First-principles data

gas-phase dissociative ionization e⁻ + Ga(MeCp)Me2 → GaMe2⁺ + MeCp + 2 e⁻; ωB97M-V//ωB97X-D3(BJ) (remark: not checked against measurements); reaction threshold energy from thermochemistry at 0 K 8.74 eV
an As dangling bond (backed by one As, one Ga and one In) near the interface of Al2O3 on As-terminated In0.5Ga0.5As(001), 1.3 Å into the In0.5Ga0.5As from interface 1, the upper As-terminated (001) face of In0.5Ga0.5As against Al2O3, total charge 0, reaction: As-H + HF → As-F + H2; RPBE + transition-state theory with a kT/h prefactor (remark: one path at one site in one model; an end point may not be fully relaxed; more than one step, with one saddle converged; not checked against measurements); common logarithm of the zero-point-corrected back-reaction rate in s⁻¹ at 125 °C 0.0; common logarithm of the zero-point-corrected back-reaction rate in s⁻¹ at 400 °C 5.5
amorphous indium zinc oxide with an atomic In:Zn ratio of 1:1, O atom (bonded to 2 In and 2 Zn; 3.35 Å from the defect) at interstitial H (charge -1; as a hydroxyl; nearest metals Zn at 2.5 Å, Zn at 2.5 Å, Zn at 2.6 Å, In at 2.6 Å and In at 2.6 Å); HSE06 on r2SCAN geometries (remark: such values missed their lab check; a learned potential made the glass; metals trap two of the electrons, and in HSE06 such forms are almost never as stable as charge +1); ¹⁷O NMR quadrupolar coupling parameter C_Q 1.67 MHz
alpha-cristobalite SiO2 (101) surface carrying 4.9 × 10¹⁴ NH2/cm², band of the antisymmetric N-H stretch of NH2 bonded to Si (4 modes per cell) at the reacting site after the step N-H* + HfCl4 → N-HfCl3* + HCl, cell area 1.6 nm²; r2SCAN+rVV10 (remark: one of several forms of this termination; the product may have lower forms); average length of the stretching bonds 1.013 angstrom; k_∥ (Cartesian, interatomic, along the bond) 41.5 eV/Å²
H2O2 on an initially clean (110) surface of InP, undissociated, 0.68 molecules/nm²; r2SCAN+rVV10 (remark: this method missed its lab check; at best metastable, as a reacted form is lower in r2SCAN+rVV10); adsorption energy, defined as E(adsorbate/surface) − E(surface) − E(free adsorbate) -0.96 eV
SiF3I adsorbed on Ru/Si-terminated CsCl-type RuSi(110); detailed balance with unit sticking on rev-vdW-DF2 (remark: this method missed its lab check on binding energies); log10 of the rate constant for desorption in s⁻¹ at 200 °C 11.3; log10 of the rate constant for desorption in s⁻¹ at 300 °C 12.0; log10 of the rate constant for desorption in s⁻¹ at 400 °C 12.5
clean C54-TiSi2(001) slab, surface Ti atom (bonded to H and 8 Si, and to Si of the adsorbate; 0.1 Å below the adsorbate-free surface's top heavy atom; one of 2 alike) beside reacted Si2H6 (split into 2 × SiH3 (on Si and Ti)), adsorbate coverage of 0.64 per nm²; PBEsol ΔSCF on r2SCAN+rVV10 geometries (remark: its lab check passed, but had no case like this; the thin slab distorts; the surface is metastable, as it has a lower form; its calibration, in a metal, may not carry over; other products may be lower); Ti 2p3/2 core-level binding energy relative to E_F (calibrated against one experimental peak) 453.63 eV
splitting of surface-bound N2H4 into 2 surface-bound NH2 fragments on the (111) face of rhodium already carrying 2.0 CH2CHCH2 per square nanometer, surface cell area 1.01 nm²; r2SCAN+rVV10//rev-vdW-DF2 (remark: the same calculation in rev-vdW-DF2 missed its lab check on clean surfaces' barriers; any barrier to entering the layer is left out; the slab's lower magnetic state isn't used); saddle-point energy with respect to the gaseous reactant -0.97 eV
AlN (P63mc), ordered alloy with In on 1 of 8 Al sites, wurtzite structure, neutral Al7InN8 cell of symmetry P3m1, in shear on (10-10) along [-12-10], other stresses relaxed; r²SCAN; Al-N bond length (most elongated bond of this type) under a shear strain of 17.5% 1.985 angstrom; Al-N bond length (most elongated bond of this type) under a shear strain of 21% 2.001 angstrom; Al-N bond length (most elongated bond of this type) under a shear strain of 22.3% 2.008 angstrom; Al-N bond length (most elongated bond of this type) under a shear strain of 24.5% 2.022 angstrom; Al-N bond length (most elongated bond of this type) under a shear strain of 28% 2.051 angstrom
Si0.5Ge0.5(100)-(2×1), with one Cl on each dimer atom, recoil ejection of SiCl from the surface, kick along the outward normal to the group SiCl as a whole, which has 3 Si-Ge bonds to the surface and whose Si lies 2.03 Å below the highest atom, 1.22 nm² cell at 0 K, one trajectory after a recoil of 7.69 eV; r2SCAN molecular dynamics; potential energy gain after 125.2 fs 5.82 eV; potential energy gain after 150.55 fs 5.92 eV; potential energy gain after 179.85 fs 6.13 eV
N located at the Σ5 (001) twist grain boundary of fcc Ir, solute coverage of one atom per 0.74 nm²; GGA-PBEsol (remark: only its sign in r2SCAN was checked against measurements); Rice-Wang change in work of separation per solute atom, solute left in its as-cleaved position (negative if embrittling) -2.06 eV
orthorhombic iridium monosilicide (#62), free-standing 1.11 nm thick (100) film, atomic layers: 12, termination: Si on Ir (both surfaces), as-cut outer layer spacing: 1.00 Å, temperature: 300 K, current direction: [010], projection: atomic spheres; r²SCAN; fraction of the ballistic conductance carried by layer 1 from the top (Si) 1.6 %; fraction of the ballistic conductance carried by layer 2 from the top (Ir) 23.6 %; fraction of the ballistic conductance carried by layer 3 from the top (Si) 1.1 %; fraction of the ballistic conductance carried by layer 4 from the top (Si) 1.2 %; fraction of the ballistic conductance carried by layer 5 from the top (Ir) 21.6 %; fraction of the ballistic conductance carried by layer 6 from the top (Si) 1.0 %
tetragonal Y2BiO2 (#139), at the r2SCAN equilibrium geometry; r2SCAN+SOC + Boltzmann transport with a constant relaxation time (remark: the same calculation in r2SCAN missed its lab check on Hall coefficients for a constant mean free path; may not be converged; so anisotropic that a polycrystal's value can lie far from the mean; numerically unsure, as it hardly conducts in one direction); ordinary R_H (B ∥ a, B → 0, 295 K) 7.12 ×10⁻¹⁰ m³/C; low-field ordinary Hall coefficient R_H at 295 K for B ∥ c -1.50 ×10⁻¹⁰ m³/C; low-field ordinary Hall constant at 295 K, averaged over field directions (positive if hole-like) 4.25 ×10⁻¹⁰ m³/C
a-Si3N4 with 4.3 NH2/nm² and 4.3 NH/nm², benzenethiol adsorbed, 1.16 nm² supercell; ωB97M-V//r2SCAN+rVV10 (remark: not checked against measurements; one patch of a glass that a learned potential made; the slab has a lower form); adsorption energy for molecular (undissociated) adsorption, negative if favourable -0.85 eV
WO2(OH)2(H2O)2 + C9H7NO = WO2(C9H6NO)(OH)(H2O) + 2 H2O (aqueous), ligand, in any protonation state: 8-hydroxyquinolinate; LC-ωPBE-D3(BJ)/SMD//B3LYP-D4 with no outer waters (remark: not checked against measurements, and ωB97M-V/SMD's mean absolute error on binding constants is 8.1 log units); log K_eq at 25 °C 8.8
adsorbate-free buckled-dimer Si(100)-p(2×2) surface, one impact of a neutral 5 eV H atom, normally incident on a substrate at 0 K, aimed 0.1 Å off the outermost silicon atom, along a line 0.10 Å from top-layer silicon and 1.82 Å from silicon 1.4 Å beneath the top; r2SCAN molecular dynamics (remark: one trajectory, not a mean); kinetic energy of the remaining atoms at the end of the simulation (76 fs) 0.55 eV; potential-energy increase ΔE_p in the final frame, at 76 fs 0.43 eV; total energy absorbed by the damping that represents the bulk at the final time of 76 fs 0.00 eV
α-aluminum oxide, vacancy–germanium defect pair (V_Al–Ge_Al), charge +1, spin 3/2, about C3 symmetry, nucleus: O with 3 Al at 1.87 to 1.94 Å, with the most spin, mean of 3 alike; r2SCAN on HSE06 geometries (remark: a state with opposed spins is lower; the ground state is unsure; in a test radical the isotropic part was over 25% off the all-electron value); isotropic hyperfine interaction with the oxygen-17 nucleus -30.6 MHz; electron–nuclear dipolar coupling constant T for ¹⁷O (A∥ = A_iso + 2T) -38.0 MHz
gaseous IrI(CO)3, name: tricarbonyliodoiridium; ωB97X-D3(BJ); Ir–I interatomic distance 2.614 angstrom; shortest distance from the central iridium atom to a ligand carbon atom 1.873 angstrom; longest Ir–C distance from the central atom to a ligand 1.943 angstrom; smallest ∠(C–Ir–C) 93 °; largest angle subtended at Ir by two C atoms 174 °; narrowest C–Ir–I angle 87 °
tetragonal polymorph of ZrO2 (P42/nmc) with 12.5% of its cation sites taken by La and 12.5% by Nb, unstressed, disorder represented by a single Zr24La4Nb4O64 quasirandom cell; HSE (remark: the same calculation in r2SCAN+rVV10 missed its lab check; the tetragonal cell is distorted, and is tetragonal only on average); tr(ε^S)/3 (static, relative) 37.8; lowest principal static κ at fixed strain 24.5; intermediate principal value of the clamped static dielectric tensor 41.8; largest eigenvalue of the static dielectric tensor at fixed strain 47.1
deposition of solid Mo from gaseous MoF6 and HCHO by MoF6 + 3 HCHO → Mo + 3 CO + 6 HF, with all other species gaseous; rev-vdW-DF2 (remark: this method missed its lab check, putting depositions too far uphill); ΔE_el for the reaction 2.68 eV; Δ_rG at 200 °C, p_i = 1 bar for every gas -0.82 eV; Δ_rG at 300 °C, p_i = 1 bar for every gas -1.52 eV; Δ_rG at 400 °C, p_i = 1 bar for every gas -2.22 eV
bare Ru(0001), (cyclopentadienyl)tris(dimethylamido)hafnium adsorbed on a full inhibitor layer of methanethiol (bound by MeSH → CH3S* + ½ H2; 6.3 per nm²), 1.57 nm² cell; rev-vdW-DF2//r2SCAN+rVV10 (remark: not checked against measurements); adsorption energy for molecular (undissociated) adsorption, negative if favourable -0.55 eV
isolated system of one neutral beryllium atom and one neutral calcium atom, head-on approach along the lowest potential curve found, at the stated c.m. energy; scalar-relativistic ωB97M-V (remark: not checked against measurements); distance of closest approach r_0 at E = 1000 eV 0.2796 angstrom; distance of closest approach r_0 at E = 3000 eV 0.1559 angstrom
amorphous Ga2O3, O atom (bonded to 3 Ga; 3.62 Å from the defect) (the higher in coupling of 2 such) at an O vacancy holding one H (charge -1; as H on metal; the missing O was bonded to 3 Ga; nearest metals Ga at 1.7 Å, Ga at 1.8 Å, Ga at 2.5 Å, Ga at 3.0 Å and Ga at 3.7 Å); HSE06 on r2SCAN geometries (remark: such values missed their lab check; a learned potential made the glass; metals trap two of the electrons, and in HSE06 such forms are almost never as stable as charge +1; the sign means little, as η is near 1); ¹⁷O NMR quadrupolar coupling parameter C_Q -3.39 MHz
hexagonal zirconium diboride (#191), H trapped at a vacancy of B, H neighboring 1 B, incl. B vacancy formation, μ_H from H2(g), μ_B from pure B; r²SCAN (remark: not checked against measurements); solution energy without ZPE correction 2.77 eV; zero-point-corrected energy of solution ΔE_sol 2.83 eV